DFT results

We ran r2SCAN+rVV10 on PbC₈Bi (#47) and found that its density is 5.46 g/cm³, its cohesive energy is 6.60 eV/atom and its states at Fermi level is 0.166 per eV per atom.